At the r2SCAN meta-GGA level, PaPt6In (space group P4/mmm) shows an absorptive part of the interband relative permittivity at 0.5 eV of 13, an absorptive part of the interband relative permittivity at 0.75 eV of 20, an absorptive part of the interband relative permittivity at 1 eV of 30, an absorptive part of the interband relative permittivity at 1.25 eV of 34, an absorptive part of the interband relative permittivity at 1.5 eV of 34 and an absorptive part of the interband relative permittivity at 2 eV of 31. According to r2SCAN meta-GGA, Ca6Zn5Si (space group Cmmm) has an absorptive part of the interband relative permittivity at 3 eV of 6.2 and an absorptive part of the interband relative permittivity at 5 eV of 4.2. According to r2SCAN meta-GGA, BaMg2NiIn (space group P4/mmm) has an absorptive part of the interband relative permittivity at 0.5 eV of 16, an absorptive part of the interband relative permittivity at 0.75 eV of 14, an absorptive part of the interband relative permittivity at 1 eV of 18, an absorptive part of the interband relative permittivity at 1.25 eV of 16, an absorptive part of the interband relative permittivity at 1.5 eV of 15 and an absorptive part of the interband relative permittivity at 2 eV of 22. According to r2SCAN+rVV10, Sr2AgAuBi2 (space group P-6m2) has an absorptive part of the interband relative permittivity at 3 eV of 12 and an absorptive part of the interband relative permittivity at 5 eV of 6.3. At the r2SCAN meta-GGA level, RhPt6Zn (space group P4/mmm) shows an absorptive part of the interband relative permittivity at 0.5 eV of 101, an absorptive part of the interband relative permittivity at 0.75 eV of 66, an absorptive part of the interband relative permittivity at 1 eV of 55, an absorptive part of the interband relative permittivity at 1.25 eV of 55, an absorptive part of the interband relative permittivity at 1.5 eV of 45 and an absorptive part of the interband relative permittivity at 2 eV of 26. According to r2SCAN meta-GGA, Ca2PtSi3 (space group P6/mmm) has an absorptive part of the interband relative permittivity at 0.5 eV of 28, an absorptive part of the interband relative permittivity at 0.75 eV of 32, an absorptive part of the interband relative permittivity at 1 eV of 13, an absorptive part of the interband relative permittivity at 1.25 eV of 11, an absorptive part of the interband relative permittivity at 1.5 eV of 8.0 and an absorptive part of the interband relative permittivity at 2 eV of 9.3. According to r2SCAN meta-GGA, Ni2CuAl2 (space group C2/c) has an absorptive part of the interband relative permittivity at 0.5 eV of 56, an absorptive part of the interband relative permittivity at 0.75 eV of 54, an absorptive part of the interband relative permittivity at 1 eV of 45, an absorptive part of the interband relative permittivity at 1.25 eV of 33, an absorptive part of the interband relative permittivity at 1.5 eV of 24 and an absorptive part of the interband relative permittivity at 2 eV of 14. At the r2SCAN meta-GGA level, CaMgNi (space group Pnma) shows an absorptive part of the interband relative permittivity at 3 eV of 7.4 and an absorptive part of the interband relative permittivity at 5 eV of 1.9. According to r2SCAN meta-GGA, Ru5Pt4 (space group I4/mmm) has an absorptive part of the interband relative permittivity at 3 eV of 19 and an absorptive part of the interband relative permittivity at 5 eV of 5.7. According to r2SCAN meta-GGA, CaIrSn3 (space group I4mm) has an absorptive part of the interband relative permittivity at 3 eV of 13 and an absorptive part of the interband relative permittivity at 5 eV of 8.5. At the r2SCAN meta-GGA level, La2Mg12Ag5 (space group R-3m) shows an absorptive part of the interband relative permittivity at 0.5 eV of 120, an absorptive part of the interband relative permittivity at 0.75 eV of 69, an absorptive part of the interband relative permittivity at 1 eV of 37, an absorptive part of the interband relative permittivity at 1.25 eV of 23, an absorptive part of the interband relative permittivity at 1.5 eV of 23 and an absorptive part of the interband relative permittivity at 2 eV of 15. According to r2SCAN+rVV10, PdPtSe4 (space group C2/m) has an absorptive part of the interband relative permittivity at 3 eV of 13 and an absorptive part of the interband relative permittivity at 5 eV of 4.3. According to r2SCAN meta-GGA, Cu2TiTe3 (space group C2/m) has an absorptive part of the interband relative permittivity at 0.5 eV of 9.1, an absorptive part of the interband relative permittivity at 0.75 eV of 9.7, an absorptive part of the interband relative permittivity at 1 eV of 10, an absorptive part of the interband relative permittivity at 1.25 eV of 12, an absorptive part of the interband relative permittivity at 1.5 eV of 14 and an absorptive part of the interband relative permittivity at 2 eV of 14. At the r2SCAN meta-GGA level, CaPdAs (space group P-6m2) shows an absorptive part of the interband relative permittivity at 3 eV of 12 and an absorptive part of the interband relative permittivity at 5 eV of 6.2. According to r2SCAN+rVV10, Th3P4-type La3Se4 has an absorptive part of the interband relative permittivity at 3 eV of 6.7 and an absorptive part of the interband relative permittivity at 5 eV of 11. At the r2SCAN meta-GGA level, LaNb2N3 (space group Immm) shows an absorptive part of the interband relative permittivity at 3 eV of 11 and an absorptive part of the interband relative permittivity at 5 eV of 6.1. According to r2SCAN meta-GGA, TbNiBC (space group P4/nmm) has an absorptive part of the interband relative permittivity at 0.5 eV of 13, an absorptive part of the interband relative permittivity at 0.75 eV of 21, an absorptive part of the interband relative permittivity at 1 eV of 22, an absorptive part of the interband relative permittivity at 1.25 eV of 23, an absorptive part of the interband relative permittivity at 1.5 eV of 20 and an absorptive part of the interband relative permittivity at 2 eV of 18. According to r2SCAN meta-GGA, Ni12AlB5 (space group Immm) has an absorptive part of the interband relative permittivity at 0.5 eV of 116, an absorptive part of the interband relative permittivity at 0.75 eV of 82, an absorptive part of the interband relative permittivity at 1 eV of 48, an absorptive part of the interband relative permittivity at 1.25 eV of 33, an absorptive part of the interband relative permittivity at 1.5 eV of 27 and an absorptive part of the interband relative permittivity at 2 eV of 21. According to r2SCAN meta-GGA, ZrPt12In3 (space group P4/mmm) has an absorptive part of the interband relative permittivity at 3 eV of 18 and an absorptive part of the interband relative permittivity at 5 eV of 7.6. According to r2SCAN meta-GGA, Rh2PdZn4 (space group I4/mmm) has an absorptive part of the interband relative permittivity at 3 eV of 12 and an absorptive part of the interband relative permittivity at 5 eV of 5.7. At the r2SCAN meta-GGA level, Pd3In8Ga (space group Pm-3m) shows an absorptive part of the interband relative permittivity at 3 eV of 7.8 and an absorptive part of the interband relative permittivity at 5 eV of 4.2. According to r2SCAN meta-GGA, RuIrO4 (space group I41md) has an absorptive part of the interband relative permittivity at 3 eV of 3.9 and an absorptive part of the interband relative permittivity at 5 eV of 5.5. According to r2SCAN meta-GGA, Ca3Ni4In2 (space group C2/m) has an absorptive part of the interband relative permittivity at 3 eV of 8.3 and an absorptive part of the interband relative permittivity at 5 eV of 3.9. At the r2SCAN meta-GGA level, Ti2FeGa (space group P4/mmm) shows an absorptive part of the interband relative permittivity at 0.5 eV of 47, an absorptive part of the interband relative permittivity at 0.75 eV of 46, an absorptive part of the interband relative permittivity at 1 eV of 30, an absorptive part of the interband relative permittivity at 1.25 eV of 28, an absorptive part of the interband relative permittivity at 1.5 eV of 25 and an absorptive part of the interband relative permittivity at 2 eV of 22.